According to r2SCAN, the Ta-Pd-Ga compound TaPd₁₂Ga₃ (space group P4/mmm, #123) has an imaginary part of the dielectric constant due to interband transitions at 3 eV of 17 and an imaginary part of the dielectric constant due to interband transitions at 5 eV of 6.3.

At the r2SCAN level, In₂Zr₄CO (space group P-3m1, #164) shows an imaginary part of the dielectric constant due to interband transitions at 3 eV of 11 and an imaginary part of the dielectric constant due to interband transitions at 5 eV of 11.